{"formula": "the reaction N2H4* → NH2NH* + H* on Ru(0001) precovered with 11.8 O per nm²", "case": "1.02 nm² cell", "xc": "r2SCAN+rVV10//rev-vdW-DF2", "remark": "the same calculation in rev-vdW-DF2 missed its lab check on clean surfaces' barriers; any barrier to entering the layer is left out", "transition-state energy relative to the gas-phase reactant [eV]": -0.04}
{"formula": "reaction Mo(CH2CHCH2)Cp(CO)2* → Mo(cyclo[CCHCHCHCH])(CH2CHCH2)(CO)2* + H* on Mo(110) precovered with 2.9 CH2CHCH2 per nm²", "case": "slab cell with a surface area of 1.75 nm²", "xc": "r2SCAN+rVV10//rev-vdW-DF2", "remark": "the same calculation in rev-vdW-DF2 missed its lab check on clean surfaces' barriers; the layer rearranges into a higher form than its reference, and a lower one may exist; the search may have missed a lower arrangement of the layer", "transition-state energy relative to the gas-phase reactant [eV]": -1.64, "change in transition-state energy from the clean surface, with both energies relative to the gas [eV]": 3.01}
{"formula": "NH3(ads) → NH2(ads) + H(ads) on acetylacetonate-covered Ir(111) (3.1 ligands/nm²)", "case": "1.61 nm² cell, acac: acetylacetonate", "xc": "RPBE//rev-vdW-DF2", "remark": "the layer has a lower arrangement that the search missed; the layer rearranges into a lower form than its reference; the search may have missed a lower arrangement of the layer", "transition-state energy relative to the gas-phase reactant [eV]": 1.47}
{"formula": "reaction Si2H6* → 2 SiH3* on Si-terminated tetragonal MoSi2(112) precovered with 12.1 O per nm²", "case": "slab cell with a surface area of 1.24 nm²", "xc": "r2SCAN+rVV10//rev-vdW-DF2", "remark": "the same calculation in rev-vdW-DF2 missed its lab check on clean surfaces' barriers; the layer has a lower arrangement that the search missed; the surface itself rearranges; the layer rearranges into a lower form than its reference; may include a further rebuilding of the surface; only an estimate, as no saddle converged", "transition-state energy relative to the gas-phase reactant [eV]": 1.56}